At the r2SCAN on HSE06 geometries level, As incorporated on the N sublattice adjacent to Mn incorporated on the Ga sublattice (AsN–MnGa) in GaN (gallium nitride) (charge 0, spin 2, about C3v symmetry, nucleus: Ga with 4 N at 1.94 to 2.01 Å, 4.55 Å from the atom with the most spin) shows a ⁶⁹Ga quadrupolar coupling constant CQ of 14.0 MHz and a local spin population from Voronoi analysis of 0.002 electrons.